Simulation summary

Task: estimate the HSE06 at r2SCAN's lattice result for C substituting for Al in wurtzite AlN in P63mc, #186 (charge +2, Cs symmetry, local vibrational mode: the 2nd highest of 3).
Answer: harmonic wavenumber 1133 1/cm

Task: estimate the hybrid DFT (HSE06) result for W substituting for C in 4H-SiC (4H, C(h) site, q = +2, W off-site in an interstitial-vacancy-like geometry) (remark: from a small supercell, whose images affect the defect strongly).
Answer: smallest eigenvalue of the on-site force-constant matrix of W 24.0 eV/Å², on-site force constant of W along the intermediate principal axis 41.0 eV/Å² and on-site spring constant k_max of tungsten in the direction of greatest stiffness 42.5 eV/Å²

Q: What does optB88-vdW//rev-vdW-DF2 give for CH2CCH2O(ads) → CHCCH2O(ads) + H(ads) on the Co(0001) surface (remark: the same calculation in rev-vdW-DF2 missed its lab check)?
A: The activation barrier relative to the adsorbed reactant is 0.38 eV.

Q: What does DFT (LDA) give for wurtzite-type GaN with lutetium substituted on 33.3% of the cation sites ((0001) film with εxx = εyy = +1% in the film plane, one Ga32Lu16N48 SQS supercell, all dipoles reversed together via the layered hexagonal structure) (remark: not checked against measurements)?
A: The activation barrier for ferroelectric switching is 286.3 meV per formula unit, the E_reversed − E_initial (dopants fixed in place) is 1.4 meV per formula unit and the Ps along c (ΔP/2) is 108.2 μC/cm².

Q: What does DFT (LDA) give for layered hexagonal (held flat) AlN with Mg on 16.7% of the cation sites and Ti on 16.7% of the cation sites (clamped to the wurtzite phase's (0001) plane at +3% biaxial strain, one quasi-random Al32Mg8Ti8N48 cell) (remark: not checked against measurements)?
A: The a-axis lattice constant is 3.263 Å and the c-axis length is 4.231 Å.

Task: estimate the optB86b-vdW result for an antiparallel bilayer of boron phosphide sliding from Ab Ba to Ab Cb stacking (stacking order: bottom → top, anions: uppercase) (remark: not checked against measurements).
Answer: in-plane lattice constant held at the single-layer value 3.212 Å

Task: estimate the DFT (r2SCAN) result for an O atom (bonded to 1 In, 1 Ga and 1 Zn; 3.99 Å from the defect) at an O vacancy (charge +2; the missing O was bonded to 2 In and 1 Ga; nearest metals In at 1.7 Å, Ga at 2.1 Å, In at 2.5 Å, Ga at 2.8 Å and Zn at 3.0 Å) in amorphous In-Ga-Zn-O (In:Ga:Zn = 2:3:1) (remark: not checked against measurements; a learned potential made the glass; includes a lasting rearrangement of the glass; without the cell's charged background, about 0.2 eV higher per unit of positive charge; with the core hole its sign may differ).
Answer: initial-state contribution to the O 1s binding energy shift from the average over O atoms in the defect-free film -0.20 eV and ΔEB(O 1s, initial state) with respect to the same site in the defect-free cell -0.14 eV

Q: What does DD-RSH-CAM give for Fe substituting for Mg in ordered Mg0.75Cd0.25Te in P-43m, #215 (alloy with an ordered atomic arrangement) (remark: this method missed its lab check on levels)?
A: The free-to-bound emission linewidth at 300 K (electron capture in charge state +1) is 0.29 eV.

Task: estimate the LDA on r2SCAN+rVV10 geometries result for a free-standing (011) film of 4 cation layers cut from polar orthorhombic (Pca21) Hf0.5Zr0.5O2 (polar axis c, Hf and Zr in alternate planes, with 3 H2O taken up on each face and 1 × (H⁺ taken off on the positive face and H⁺ added on the negative face) per 37 Å² cell) (remark: not checked against measurements).
Answer: surface energy γ (mean of both faces, relative to the crystal and free H2O at 0 K) -0.54 J m-2 and E_rel w.r.t. monoclinic P21/c bulk and H2O(g) at 0 K -273.0 meV per cation

Q: What does RPBE//r2SCAN+rVV10 give for the etch step (*N)2(*NH)Si(NH2) + HF(g) + H2O(g) → (*N)2SiF(NH2)···*NH2 + H2O(g) (HF adding across the Si-N back bond (to *NH), with H2O as the proton's relay) on β-Si3N4(0001) passivated by 6.0 NH2 and 6.0 NH per nm² (surface unit cell of 1.50 nm²) (remark: not checked against measurements; a better way to the gas may need less)?
A: The desorption energy of the gaseous reaction product is 0.20 eV.

Task: estimate the r2SCAN+rVV10 result for tetragonal (P42/nmc) ZrO2 with Al on 3.12% of the cation sites and V on 3.12% of the cation sites (stress-free, one quasi-random Zr30AlVO64 cell) (remark: not checked against measurements).
Answer: ε∞ (mean) 5.10

Q: What does DFT (r2SCAN) give for Si-doped BP (F-43m, 3.12% of P sites substituted, 1.3×10²¹ cm⁻³) (neutral dopants in a periodic supercell, undoped r2SCAN lattice parameters) (remark: not checked against measurements)?
A: The average linear lattice strain if the cell were allowed to relax is 0.070 %, the solute lattice expansion coefficient (linear strain per solute number density) is 0.52 Å³ and the theoretical strain-only band gap change ΔEg on doping is 0.003 eV.

Q: What does r2SCAN+rVV10 give for the 6-cation-layer unsupported (101) slab of anatase TiO2 (space group I41/amd) (2×1 cell, bare, 2 Nd on Ti sites and 1 O vacancy per 39 Å² cell, dopants in the outermost cation layer) (remark: not checked against measurements)?
A: The ⟨ECoN⟩ of Nd is 5.3, the mean Nd bond distance is 2.333 Å, the mean Bader charge qB of neodymium is 2.19 e, the d_min(Nd–Nd) is 3.64 Å, the shortest Nd–V_O distance is 0.40 Å and the bond-vector change averaged over bonds far from the dopants is 0.02 Å.

Q: What does a mean-field microkinetic model on optB88-vdW//rev-vdW-DF2 (worse than guessing on published processes) give for thermal ALD of Rh on Rh(100) from Rh(MeCp)(chd), then H2O (doses: 10 Pa for 2 s then 100 Pa for 10 s, with 5 s purges, chd: 1,3-cyclohexadiene) (remark: this model missed its lab check; the model has no sink for the precursor's carbon, so any that stays limits growth; saturation is unsure, as dense layers rebuild the surface; self-limited growth)?
A: The net Rh deposition per ALD cycle at 300 °C is 2.8 atoms/nm² and the net Rh deposition per ALD cycle at 400 °C is 2.5 atoms/nm².

Task: estimate the r2SCAN+rVV10 result for a wurtzite-type Al0.86Sc0.14N(0001) capacitor with N-terminated TaN(111) electrodes at zero bias (thickness: 8 cation planes, alloy ordering: zigzag chains of the minority cation, electrodes: B1 TaN strained to the film, model: abrupt, single-domain, interface: the one P points away from) (remark: not checked against measurements; an electrode reconstructed).
Answer: surface density of contacts between the film's N and the electrode's Ta 8.2 per nm², d_min(N_film–Ta_electrode) 2.00 Å, average N–Ta contact length (N in the film, Ta in the electrode) 2.15 Å, surface density of contacts between the film's Al and the electrode's Ta 11.5 per nm², d_min(Al_film–Ta_electrode) 2.65 Å and average Al–Ta contact length (Al in the film, Ta in the electrode) 3.06 Å

Q: What does DFT (r2SCAN) give for an O atom (bonded to 3 Ga; 2.84 Å from the defect) at an O vacancy holding one H (charge -1; as H on metal; the missing O was bonded to 3 Ga; nearest metals Ga at 1.5 Å, Ga at 1.7 Å, Ga at 2.0 Å, Ga at 3.1 Å and Ga at 3.3 Å) in amorphous Ga2O3 (remark: such values missed their lab check; a learned potential made the glass; metals trap two of the electrons)?
A: The nuclear quadrupole coupling constant C_Q of ¹⁷O is 5.00 MHz and the quadrupolar asymmetry is 0.63.